gaseous TeCl(SMe), name: chloro(methanethiolato)tellurium
functional: G0W0@ωB97X-D3(BJ)//ωB97X-D3(BJ)
remark: not checked against measurements
BE of occupied level 2 (levels counted from the highest, degeneracies grouped): 9.8 eV
BE of occupied level 3 (levels counted from the highest, degeneracies grouped): 10.8 eV
BE of occupied level 4 (levels counted from the highest, degeneracies grouped): 11.9 eV
BE of occupied level 5 (levels counted from the highest, degeneracies grouped): 12.2 eV
BE of occupied level 6 (levels counted from the highest, degeneracies grouped): 12.8 eV
BE of occupied level 7 (levels counted from the highest, degeneracies grouped): 13.7 eV

gaseous MgCl(OSiMe3), name: chloro(trimethylsiloxo)magnesium
functional: G0W0@ωB97X-D3(BJ)//ωB97X-D3(BJ)
remark: not checked against measurements
BE of occupied level 2 (levels counted from the highest, degeneracies grouped): 11.7 eV
BE of occupied level 3 (levels counted from the highest, degeneracies grouped): 12.0 eV
BE of occupied level 4 (levels counted from the highest, degeneracies grouped): 12.6 eV
BE of occupied level 5 (levels counted from the highest, degeneracies grouped): 13.0 eV
BE of occupied level 6 (levels counted from the highest, degeneracies grouped): 13.4 eV
BE of occupied level 7 (levels counted from the highest, degeneracies grouped): 13.8 eV

gaseous AlH2I, name: dihydridoiodoaluminium
functional: G0W0@ωB97X-D3(BJ)//ωB97X-D3(BJ)
remark: not checked against measurements
BE of occupied level 2 (levels counted from the highest, degeneracies grouped): 10.3 eV
BE of occupied level 3 (levels counted from the highest, degeneracies grouped): 11.4 eV
BE of occupied level 4 (levels counted from the highest, degeneracies grouped): 12.0 eV
BE of occupied level 5 (levels counted from the highest, degeneracies grouped): 14.9 eV
BE of occupied level 6 (levels counted from the highest, degeneracies grouped): 21.2 eV

gaseous Te(SMe)2, name: bis(methanethiolato)tellurium
functional: G0W0@ωB97X-D3(BJ)//ωB97X-D3(BJ)
remark: not checked against measurements
BE of occupied level 2 (levels counted from the highest, degeneracies grouped): 9.2 eV
BE of occupied level 3 (levels counted from the highest, degeneracies grouped): 11.0 eV
BE of occupied level 4 (levels counted from the highest, degeneracies grouped): 11.2 eV
BE of occupied level 5 (levels counted from the highest, degeneracies grouped): 12.5 eV
BE of occupied level 6 (levels counted from the highest, degeneracies grouped): 13.3 eV
BE of occupied level 7 (levels counted from the highest, degeneracies grouped): 15.0 eV

gaseous SbF2Br, name: bromodifluoroantimony
functional: G0W0@ωB97X-D3(BJ)//ωB97X-D3(BJ)
remark: not checked against measurements
BE of occupied level 2 (levels counted from the highest, degeneracies grouped): 11.5 eV
BE of occupied level 3 (levels counted from the highest, degeneracies grouped): 11.7 eV
BE of occupied level 4 (levels counted from the highest, degeneracies grouped): 14.2 eV
BE of occupied level 5 (levels counted from the highest, degeneracies grouped): 14.7 eV
BE of occupied level 6 (levels counted from the highest, degeneracies grouped): 15.0 eV
BE of occupied level 7 (levels counted from the highest, degeneracies grouped): 15.7 eV

gaseous Sn(nBu)Cl3, name: butyltrichlorotin
functional: G0W0@ωB97X-D3(BJ)//ωB97X-D3(BJ)
remark: not checked against measurements
BE of occupied level 2 (levels counted from the highest, degeneracies grouped): 11.7 eV
BE of occupied level 3 (levels counted from the highest, degeneracies grouped): 12.1 eV
BE of occupied level 4 (levels counted from the highest, degeneracies grouped): 12.5 eV
BE of occupied level 5 (levels counted from the highest, degeneracies grouped): 12.7 eV
BE of occupied level 6 (levels counted from the highest, degeneracies grouped): 12.9 eV
BE of occupied level 7 (levels counted from the highest, degeneracies grouped): 13.4 eV

gaseous TeH(NEtMe), name: (ethylmethylamido)hydridotellurium
functional: G0W0@ωB97X-D3(BJ)//ωB97X-D3(BJ)
remark: not checked against measurements
BE of occupied level 2 (levels counted from the highest, degeneracies grouped): 8.9 eV
BE of occupied level 3 (levels counted from the highest, degeneracies grouped): 11.0 eV
BE of occupied level 4 (levels counted from the highest, degeneracies grouped): 12.7 eV
BE of occupied level 5 (levels counted from the highest, degeneracies grouped): 12.7 eV
BE of occupied level 6 (levels counted from the highest, degeneracies grouped): 12.8 eV
BE of occupied level 7 (levels counted from the highest, degeneracies grouped): 13.6 eV

gaseous [ZnCl2]2, name: zinc dichloride dimer
functional: G0W0@ωB97X-D3(BJ)//ωB97X-D3(BJ)
remark: not checked against measurements
BE of occupied level 2 (levels counted from the highest, degeneracies grouped): 11.7 eV
BE of occupied level 3 (levels counted from the highest, degeneracies grouped): 12.4 eV
BE of occupied level 4 (levels counted from the highest, degeneracies grouped): 12.8 eV
BE of occupied level 5 (levels counted from the highest, degeneracies grouped): 13.0 eV
BE of occupied level 6 (levels counted from the highest, degeneracies grouped): 13.4 eV
BE of occupied level 7 (levels counted from the highest, degeneracies grouped): 13.8 eV

gaseous ZnH(tBu), name: (tert-butyl)hydridozinc
functional: G0W0@ωB97X-D3(BJ)//ωB97X-D3(BJ)
remark: not checked against measurements
BE of occupied level 2 (levels counted from the highest, degeneracies grouped): 11.6 eV
BE of occupied level 3 (levels counted from the highest, degeneracies grouped): 11.7 eV
BE of occupied level 4 (levels counted from the highest, degeneracies grouped): 13.1 eV
BE of occupied level 5 (levels counted from the highest, degeneracies grouped): 13.5 eV
BE of occupied level 6 (levels counted from the highest, degeneracies grouped): 14.9 eV
BE of occupied level 7 (levels counted from the highest, degeneracies grouped): 15.4 eV

gaseous InH3(NH3), name: amminetrihydridoindium
functional: G0W0@ωB97X-D3(BJ)//ωB97X-D3(BJ)
remark: not checked against measurements
BE of occupied level 2 (levels counted from the highest, degeneracies grouped): 11.9 eV
BE of occupied level 3 (levels counted from the highest, degeneracies grouped): 14.7 eV
BE of occupied level 4 (levels counted from the highest, degeneracies grouped): 18.3 eV
BE of occupied level 5 (levels counted from the highest, degeneracies grouped): 23.4 eV
BE of occupied level 6 (levels counted from the highest, degeneracies grouped): 29.4 eV

gaseous ZnHBr, name: bromohydridozinc
functional: G0W0@ωB97X-D3(BJ)//ωB97X-D3(BJ)
remark: not checked against measurements
BE of occupied level 2 (levels counted from the highest, degeneracies grouped): 11.6 eV
BE of occupied level 3 (levels counted from the highest, degeneracies grouped): 13.1 eV
BE of occupied level 4 (levels counted from the highest, degeneracies grouped): 18.2 eV
BE of occupied level 5 (levels counted from the highest, degeneracies grouped): 18.2 eV
BE of occupied level 6 (levels counted from the highest, degeneracies grouped): 23.8 eV